First-principles data

| compound | space group | case | functional | remark | result |
|---|---|---|---|---|---|
| cubic Ir | Fm-3m | - | RPBE + transition-state theory with r2SCAN vibrations | the same calculation in r2SCAN missed its lab check on diffusion in compounds, but not in pure metals | diffusion activation energy Q of Ir for net transport, not tracer diffusion, at 300 °C 4.05 eV; lg D of Ir at 100 °C, mass-transport diffusivity rather than tracer diffusivity, D in cm² s⁻¹ -53.7; lg D of Ir at 300 °C, mass-transport diffusivity rather than tracer diffusivity, D in cm² s⁻¹ -34.6; lg D of Ir at 400 °C, mass-transport diffusivity rather than tracer diffusivity, D in cm² s⁻¹ -29.3 |
| orthorhombic Ir1 Si1 | Pnma | at stoichiometry | PBEsol + transition-state theory with r2SCAN vibrations | the same calculation in r2SCAN missed its lab check on diffusion in compounds; the perfect crystal would probably distort at 0 K; a lower path may exist; the crystal distorts easily, so it may depend on the cell; may not be converged with the cell's size | Arrhenius activation energy of the c-axis mass-transport diffusion coefficient of Ir (not the tracer coefficient) at 300 °C 4.04 eV; log₁₀ of the c-axis Ir diffusivity for net mass transport (not the tracer diffusivity) in cm²/s at 100 °C -56.9; log₁₀ of the c-axis Ir diffusivity for net mass transport (not the tracer diffusivity) in cm²/s at 300 °C -37.8; log₁₀ of the c-axis Ir diffusivity for net mass transport (not the tracer diffusivity) in cm²/s at 400 °C -32.5 |